Computed values

When monoclinic VBiO₅ (#15) is calculated with HSE06 (remark: without LO-TO splitting), the highest zone-center phonon frequency is 944 cm⁻¹.
When B2 CoFe is calculated with vdW-DF2, the density of states within about 0.4 eV of the Fermi level is 0.979 states/eV per atom, the spin polarisation near the Fermi level is -69.36 % and the largest spin moment on one atom is 2.718 μB. When it is measured, the ordered moment is 2.9 μB (for Fe).
When monoclinic In₂BiSbS₂ (#8) is calculated with HSE06+D3(BJ) (remark: without LO-TO splitting), the highest zone-center phonon frequency is 279 cm⁻¹.
When γ-TiAl (P4/mmm) (-2% uniaxial strain along [001]) is calculated with BEEF-vdW (remark: without LO-TO splitting), the highest zone-center phonon frequency is 321 cm⁻¹.